At the DFT (r2SCAN) level, FeSi2 in P4/mmm (-0.8% biaxial strain in the (001) plane) shows an electronic density of states near the Fermi level (within about 0.2 eV) of 0.368 states/eV per atom, a mean Fermi velocity ⟨vF⟩ of 2.711 10⁵ m/s, an E_strain of 2.038 meV per atom and a mean in-plane stress σ∥ (positive = tensile) of -3.430 GPa.